Computed values

Within r2SCAN, BaAl₄As₂O₁₂ (I4/m) is found to have a valence-band hole effective mass within the ab plane of 2.3 m₀ and an effective hole mass along the crystallographic c axis of 2.9 m₀.
Within r2SCAN, La₂ZrS₅ (Pnma) is found to have a number of 5d electrons per lanthanum atom in filled states of 1.8, a number of 4f electrons per lanthanum atom in filled states of 0.2, an occupied La 4f band centre relative to the VBM of -1.90 eV, a number of 4d electrons per zirconium atom in filled states of 2.5, a number of 3p electrons per sulfur atom in filled states of 4.7 and an occupied S 3p band centre relative to the VBM of -2.50 eV.
Within r2SCAN+SOC, C₂₂H₁₈Cl₄O₄ (C2/m) is found to have a SOC-corrected r2SCAN band gap of 0.39 eV.
V₆MoMn₅ (Immm) was studied in r2SCAN+SOC, where its magnetocrystalline anisotropy constant equals 0.014 MJ/m³, its E_MAE equals 0.0013 meV per magnetic atom and its spin magnetisation equals 0.08 T.
Within r2SCAN+U, SrFe₃(CO₃)₄ (R3) is found to have an average Bader volume of Sr of 16.1 Å3, an average Bader volume of Fe of 9.8 Å3, an average Bader volume of C of 3.0 Å3 and an average Bader volume of O of 13.4 Å3.
Within r2SCAN, ZrRh₄Zn₂Si (P4/mmm) is found to have a number of 4d electrons per zirconium atom in filled states of 3.0, an occupied Zr 4d band center relative to the Fermi level of -3.34 eV, a number of 4d electrons per rhodium atom in filled states of 8.5, an occupied Rh 4d band center relative to the Fermi level of -3.08 eV, a number of 3d electrons per zinc atom in filled states of 10 and an occupied Zn 3d band center relative to the Fermi level of -7.60 eV.
Ca₄RhAu₃ (R3̄m) was studied in r2SCAN, where its number of 4d electrons per rhodium atom in filled states equals 9.0, its occupied Rh 4d band center relative to the Fermi level equals -1.54 eV, its number of 5d electrons per gold atom in filled states equals 9.8 and its occupied Au 5d band center relative to the Fermi level equals -4.83 eV.
Within r2SCAN+rVV10, Cs₂Yb₂AsP (P4mm) is found to have an electronic density of states at the Fermi level N(EF) of 0.35 per eV per atom.